First-principles data

At the r2SCAN level, orthorhombic AlTaO₄ (aluminum tantalate) (Pnc2, no. 30) shows a highest longitudinal piezoelectric constant e of 1.19 C m⁻², an effective d33 along the optimum direction of 6.9 pC/N, a largest shear piezoelectric modulus d of 16.3 pC/N, a magnitude of the hydrostatic piezoelectric strain constant of 2.1 pC/N, a piezoelectric voltage constant g33 maximized over crystal orientation of 34.5 mV m/N and a largest squared electromechanical coupling coefficient for thickness vibration of 2.4 %.
At the r2SCAN+rVV10 and r2SCAN level, orthorhombic CaAg₂SiSe₄ (I222, no. 23) shows a highest longitudinal piezoelectric constant e of 0.52 C m⁻², an effective d33 along the optimum direction of 22.4 pC/N, a largest shear piezoelectric modulus d of 54.4 pC/N, a magnitude of the hydrostatic piezoelectric strain constant of 0.0 pC/N, a piezoelectric voltage constant g33 maximized over crystal orientation of 147 mV m/N and a largest squared electromechanical coupling coefficient for thickness vibration of 3.1 %.